Simulation summary

[HSE06] Ta6Nb2CN3 (P2/m, monoclinic): DOS near EF (about ±0.4 eV) = 0.342 states/eV per atom
[r2SCAN] Ag7Al (P-1), neutral Ag vacancy (site 4 of 4), 24-atom cell: DOS near EF (about ±0.4 eV) = 0.273 states/eV per atom
[vdW-DF3-opt2] Hf6PdIn2 (P-62m, hexagonal), neutral hafnium-on-indium antisite defect, cell size N_atoms = 27: DOS near EF (about ±0.4 eV) = 0.949 states/eV per atom
[rMS-RPBEl] VPtGa (Cmcm, orthorhombic): DOS near EF (about ±0.4 eV) = 0.572 states/eV per atom, maximum atom-resolved spin moment = 1.820 μB
[BEEF-vdW] VW2 (I4/mmm, tetragonal), substitutional titanium impurity at the vanadium site, 1 out of 9: DOS near EF (about ±0.4 eV) = 0.640 states/eV per atom
[BEEF-vdW] FeNiAs (P31m, trigonal) (remark: not the ground state): DOS near EF (about ±0.4 eV) = 0.864 states/eV per atom, spin polarisation near the Fermi level = -38.59 %, maximum atom-resolved spin moment = 2.326 μB
[OFR2] Ti6C2O (P42/mnm, tetragonal), substitutional boron impurity at the carbon site, 25% B substitution: DOS near EF (about ±0.4 eV) = 0.597 states/eV per atom
[PBEsol] Zr2Fe2In (P4/mbm, tetragonal), substitutional molybdenum impurity at the zirconium site, 1 out of 12: DOS near EF (about ±0.4 eV) = 0.959 states/eV per atom, spin polarisation near the Fermi level = -20.45 %, total magnetic moment per cell = 15.19 μB, maximum atom-resolved spin moment = 1.589 μB
[SCAN+rVV10] CaTi2In3Ga (Fmm2, orthorhombic): DOS near EF (about ±0.4 eV) = 0.743 states/eV per atom, excess enthalpy over a mechanical mixture of I4/mmm CaTi2Ga4 and I4/mmm CaTi2In4 = 19.77 meV atom⁻¹
[r²SCAN+SOC] Pd7SnGe2 (Fmmm, orthorhombic), substitutional platinum impurity at the palladium site (11-fold site), 1 out of 21: DOS near EF (about ±0.4 eV) = 0.320 states/eV per atom
[HSE12] Rh3NiGa2 (P4/mmm, tetragonal): DOS near EF (about ±0.4 eV) = 0.266 states/eV per atom, spin polarisation near the Fermi level = -49.99 %, maximum atom-resolved spin moment = 1.291 μB
[LDA] ScPd6Sn2 (P-62m, hexagonal), neutral oxygen interstitial, cell size N_atoms = 27: DOS near EF (about ±0.4 eV) = 0.352 states/eV per atom